When murchisite (Cr₅S₆) is calculated with DFT-r2SCAN, the enthalpy of formation is -0.98 eV/atom.

When UPt3B (space group P4mm) is calculated with DFT-r2SCAN, the crystal density is 17.17 g/cm^3, the E_hull (compound itself excluded from the hull) is -49 meV atom⁻¹, the atomization energy per atom is 6.51 eV/atom and the N(EF) is 0.65 per eV per atom.